{"compound": "tetragonal SnSi₅", "space_group": "#119", "method": "LAK", "electron effective mass [electron masses]": 0.30}
{"compound": "MoNbSe₄", "system": "atomically thin sheet, +0.8% biaxial strain in its plane", "method": "GGA-PBEsol", "density of states within about 0.2 eV of the Fermi level [states/eV per atom]": 0.626, "energy relative to the unstrained cell [meV/atom]": 1.215, "mean in-plane stress, positive in tension [N/m]": 0.919}